DFT results

formula & symmetry & functional & remark & volume [Å³/atom] \\
\hline
hexagonal Mg$_{2}$NiTe$_{3}$ & P6$_{3}$22 & r2SCAN & not the ground state; doubtful & 23.8 \\